Simulation summary

CsMo3Se3 (No. 176); r2SCAN; ρ_calc: 5.91 g cm⁻³; cohesive energy of the solid: 4.47 eV/atom [measured: density 6.15 g/cm³ (X-ray density)]